InAlO3 (space group R-3) / DFT (r2SCAN) / phonon cut-off frequency ν_max 748 cm-1 / maximum longitudinal phonon frequency at the Gamma point 748 cm-1 / average phonon frequency 404 cm-1 / θD (from mean phonon frequency) 775 K / maximum phonon gap 0 cm-1 / zero-point energy (ZPE) 75.1 meV atom⁻¹